Simulation summary

fifth intermediate in the aqueous cleavage of the Si-N bond of Si(NH2)2F-NHSiH3 (a cluster model of silicon nitride) by H3PO4, 4 further explicit waters, etchant at 1 mol/L, associative path; at this point: adduct by B3LYP-D4/C-PCM -> Si-N distance (bond to the leaving group) 1.947 Å
gas-phase reaction Sn(CH2SiMe3)Cl3 → SnCl3 + CH2SiMe3 by a collision-limit estimate on ωB97M-V//PBE0-D3(BJ) (remark: not checked against measurements) -> log10 of an upper bound on the high-pressure rate constant in s⁻¹ (200 °C) -12.3, log10 of an upper bound on the high-pressure rate constant in s⁻¹ (300 °C) -6.5, log10 of an upper bound on the high-pressure rate constant in s⁻¹ (400 °C) -2.5
gas-phase reaction Al(CH3)F2 → AlF + CH3F by optB88-vdW//PBE0-D3(BJ) (remark: not checked against measurements) -> reaction enthalpy at 298 K 317.8 kJ/mol
single hydrogen atom at an oxygen vacancy site in amorphous In-Ga-Zn oxide, cation ratio In:Ga:Zn = 3:1:2, mean over sites by HSE06 (relaxed in HSE06) (remark: a learned potential made the glass; not checked against measurements; the RPA puts such levels lower in energy; leaves out sites that trap nothing, so probably too deep for the whole film; some of its traps are shallow in r2SCAN, and may ionise in a larger cell) -> transition level below conduction band (+1/-1) -0.92 eV